ordered Mg₀.₅Zn₀.₅O [Pmc2₁, No. 26], Rh_Zn defect, ordered alloy by r²SCAN -> Bader charge of the Rh atom in charge state +3 1.70 e, Bader charge of the Rh atom in charge state +2 1.51 e, Bader charge of the Rh atom in charge state +1 1.27 e, Bader charge of the Rh atom in charge state 0 0.95 e